| crystal | space group | system | measured | functional | remark | result |
|---|---|---|---|---|---|---|
| lanthanum yttrium vanadium oxide LaYV$_2$O$_6$ | #164 | ferromagnetic order | - | PBEsol | - | mean density of states in a window of roughly ±0.2 eV centred on E$_F$ 0.450 states/eV per atom; spin polarization near E$_F$ 63.39 %; largest local magnetic moment (spin contribution) 1.279 μB |
| palladium manganese nickel oxide Pd$_2$MnNiO$_4$ | #12 | - | - | PBEsol | - | mean density of states in a window of roughly ±0.2 eV centred on E$_F$ 0.506 states/eV per atom; spin polarization near E$_F$ -9.93 %; largest local magnetic moment (spin contribution) 2.483 μB |
| Mn$_4$AuZn$_3$ intermetallic | #123 | under uniaxial strain of +0.5% in the [100] direction | - | LDA (VWN) | - | mean density of states in a window of roughly ±0.2 eV centred on E$_F$ 0.730 states/eV per atom; spin polarization near E$_F$ -33.68 %; largest local magnetic moment (spin contribution) 3.489 μB |
| permingeatite (Cu$_3$SbSe$_4$) | - | shear strain of +1.5% between the [110] and [001] directions | - | r²SCAN | - | mean density of states in a window of roughly ±0.2 eV centred on E$_F$ 0.255 states/eV per atom; strain-induced change in total energy 0.518 meV/atom; shear stress σ$_s$ 0.484 GPa |
| HfTaSi2 | R-3m | - | - | TPSS | - | mean density of states in a window of roughly ±0.2 eV centred on E$_F$ 0.534 states/eV per atom; mean Fermi velocity ⟨v$_F$⟩ 4.689 10⁵ m/s |
| vanadium carbide | #225 | lattice fixed to that of TaC | - | SCAN | - | mean density of states in a window of roughly ±0.2 eV centred on E$_F$ 0.744 states/eV per atom; mean Fermi velocity ⟨v$_F$⟩ 3.732 10⁵ m/s; spin polarization near E$_F$ 30.86 %; largest local magnetic moment (spin contribution) 0.510 μB |
| NbSiC$_2$ | #156 | +2.4% isotropic strain within the (11$\bar{2}$0) plane | - | r²SCAN | - | mean density of states in a window of roughly ±0.2 eV centred on E$_F$ 0.234 states/eV per atom; strain-induced change in total energy 18.59 meV/atom; average in-plane stress (tensile positive) 9.988 GPa |
| CaPt5 | P6/mmm | +1% biaxial strain in the (11-20) plane | - | LDA | - | mean density of states in a window of roughly ±0.2 eV centred on E$_F$ 0.592 states/eV per atom |
| NaYBi$_6$ intermetallic | #123 | - | - | revPBE | doubtful: it relaxed to a cell whose proportions differ from the given one's by over 8% | mean density of states in a window of roughly ±0.2 eV centred on E$_F$ 0.503 states/eV per atom |
| B2 CoFe | Pm-3m | - | ordered moment 3.05 μB (ordered CsCl type, for Fe, approximate) | RPBE | - | mean density of states in a window of roughly ±0.2 eV centred on E$_F$ 0.809 states/eV per atom; mean Fermi velocity ⟨v$_F$⟩ 3.923 10⁵ m/s; spin polarization near E$_F$ -64.61 %; largest local magnetic moment (spin contribution) 2.674 μB |
| Co$_2$NCl | #156 | - | - | AM05 | - | mean density of states in a window of roughly ±0.2 eV centred on E$_F$ 1.091 states/eV per atom; mean Fermi velocity ⟨v$_F$⟩ 1.337 10⁵ m/s; spin polarization near E$_F$ -37.82 %; largest local magnetic moment (spin contribution) 1.533 μB |
| Mo4FeCoB4 | P4/m | +1% biaxial strain in the (110) plane | - | revPBE | - | mean density of states in a window of roughly ±0.2 eV centred on E$_F$ 0.565 states/eV per atom; spin polarization near E$_F$ -12.62 %; largest local magnetic moment (spin contribution) 1.929 μB |